First-principles data

Compound	Symmetry	Theory	Remark	Energy of mixing from ScCuSe2 and ScAgSe2 in the P-3m1 structure [meV/atom]
Ag1 Cu2 Sc3 Se6	#162	MACE-MPA-0 (machine-learned potential)	doubtful: the cell and its end members may not have kept one structure	15.02